When Cr substituting for Ni (4-fold site) in Ni3S4 (I41/amd) (1 in 12) is calculated with DFT-r2SCAN, the substitutional energy is 0.30 eV.
When a Cl atom occupying a S lattice site (ClS) in Sc2S (#186) (sublattice concentration 1/8) is calculated with DFT-r2SCAN, the substitutional energy is 1.36 eV.
When Li substituting for Au (7-fold site) in Au3Sn2Sb2 (C2/m) (1 in 12) is calculated with DFT-HSE06, the substitutional energy is -0.21 eV.
We ran DFT-HSE06 on a Mo atom occupying a Si lattice site (MoSi) in K2NiF4-type C2S (sublattice concentration 1/5) (remark: doubtful: it includes the strain energy of another functional's geometry) and found that its substitutional energy is 3.71 eV.
We ran DFT-PBEsol on an O atom occupying a N lattice site (ON) in La9In3N2 (#164) (sublattice concentration 1/4) and found that its substitutional energy is -2.62 eV.
We ran DFT-r2SCAN on a W atom occupying a Cd lattice site (WCd) in stannite Cu2CdSiTe4 (#121) (sublattice concentration 1/4) and found that its substitutional energy is 4.05 eV.
When Zn substituting for As in Ti4As3 (I-43d) (1 in 12) is calculated with DFT-PBEsol, the substitutional energy is 1.65 eV.
When a Fe atom occupying a Ni lattice site (FeNi) in Sr2NiCuSb2 (#187) (sublattice concentration 1/4) is calculated with vdW-DF2 (remark: doubtful: it includes the strain energy of another functional's geometry), the substitutional energy is 0.69 eV.
When O substituting for S in Ag2In2SSe3 (C2) (1 in 4) is calculated with DFT-PBEsol, the substitutional energy is -0.52 eV.
We ran PET-OMat-S (machine-learned potential) on a Cd atom occupying an In lattice site (CdIn) in In2GeSiO7 (#8) (sublattice concentration 1/6) and found that its substitutional energy is 2.37 eV.
We ran DFT-r2SCAN on a Si atom occupying a Ga lattice site (SiGa) (site 2 of 3) in Ga3AlBAs5 (#8) (sublattice concentration 1/15) and found that its substitutional energy is 1.53 eV.
When a Sn atom occupying a Pt lattice site (SnPt) in L12 TiPt3 (#221) (sublattice concentration 1/24) is calculated with DFT-HSE06, the substitutional energy is 2.40 eV.